DFT (r2SCAN) run on 3C-SiC (F-43m) with O on 1.56% of the Si sites (7.6×10²⁰ cm⁻³), periodic array of neutral dopants, at the undoped r2SCAN lattice, site symmetry mm2, no spin-orbit coupling (remark: not checked against measurements) finished: O share of the CB edge = 1.0 %, exchange splitting of the conduction band minimum (minority minus majority spin) = -0.010 eV